Calculated properties

crystal, system, functional, remark, peak absorption cross section at the oxygen K edge (1st peak out of 2) [Mb], O K-edge XAS peak cross-section (peak 2 of 2) [Mb]
amorphous-phase InGaZnO₄, "O atom (of a hydroxyl; neighbours Ga at 1.92 Å (which has 4 O), In at 2.21 Å (6 O), Zn at 2.29 Å (5 O); H at 0.982 Å; 0.98 Å from the defect) at interstitial H (charge +1; as a hydroxyl; nearest metals Zn at 2.2 Å, Ga at 2.3 Å, In at 2.4 Å, In at 2.6 Å and Zn at 2.7 Å), convolved with a 1 eV broadening function, energies calibrated on the observed peak of ZnO", LAK with a full core hole on r2SCAN geometries, not checked against measurements; a learned potential made the glass, 1.39, 0.93